Simulation summary

1. Sn3STe2 (P-3m1, No. 164), -2% [0001] uniaxial strain: SevenNet-0 (machine-learned potential) E(ε) − E(0) 0.859 meV atom⁻¹, uniaxial normal stress (compression negative) -0.432 GPa
2. HgCdS2 (P3m1, No. 156), under uniaxial strain of +2% in the [11-20] direction, other dimensions fixed: DFT (PBEsol) E(ε) − E(0) 2.336 meV atom⁻¹, uniaxial normal stress (compression negative) 1.663 GPa
3. W2Se3S, two-dimensional (2D) nanosheet, ε_biax = +2% in plane: DFT (PBE) E(ε) − E(0) 10.97 meV atom⁻¹, average in-plane stress σ2D (+ tensile, − compressive) 2.768 N/m
4. Ni3Mo2P (P6_3/mmc, No. 194), biaxial ε∥ = -1.5%, (10-10) plane: SevenNet-l3i5 (machine-learned potential) E(ε) − E(0) 7.603 meV atom⁻¹, avg. in-plane stress (+ = tension) -6.856 GPa
5. Mn4O3S3 (R32), +3% biaxial strain in the (0001) plane, other dimensions held: MACE-MPA-0 (machine-learned potential) E(ε) − E(0) 16.11 meV atom⁻¹, avg. in-plane stress (+ = tension) 5.113 GPa
6. CoFeNbSi (F-43m, No. 216), -1.5% [110] uniaxial strain: CHGNet 0.3.0 (machine-learned potential) E(ε) − E(0) -1.071 meV atom⁻¹, uniaxial normal stress (compression negative) 0.238 GPa
7. YSc4N5 (I4/m), +2% biaxial strain in the (110) plane: r2SCAN meta-GGA E(ε) − E(0) 12.79 meV atom⁻¹, avg. in-plane stress (+ = tension) 8.143 GPa
8. Ge9Si (R3m, No. 160), biaxial ε∥ = -1.5%, (0001) plane: Tersoff (force field) E(ε) − E(0) 6.077 meV atom⁻¹, avg. in-plane stress (+ = tension) -2.966 GPa
9. GeSi7 (Pm), +2.4% uniaxial strain along [001], other dimensions held: r2SCAN meta-GGA E(ε) − E(0) 6.886 meV atom⁻¹, uniaxial normal stress (compression negative) 4.477 GPa
10. Cd3Au2Ni3 (Pmmm, No. 47), [100], [001] shear strain component = +1.12%: SevenNet-l3i5 (machine-learned potential) E(ε) − E(0) 0.249 meV atom⁻¹, shear stress 0.433 GPa
11. Pb2Pt3TeS (R3m, No. 160), -1% [0001] uniaxial strain: DFT (PBE) E(ε) − E(0) 0.279 meV atom⁻¹, uniaxial normal stress (compression negative) -0.500 GPa
12. HfGe2 (Cmcm, No. 63), biaxial ε∥ = -1%, (001) plane: PET-OMAD-S (machine-learned potential) E(ε) − E(0) 1.895 meV atom⁻¹, avg. in-plane stress (+ = tension) -1.740 GPa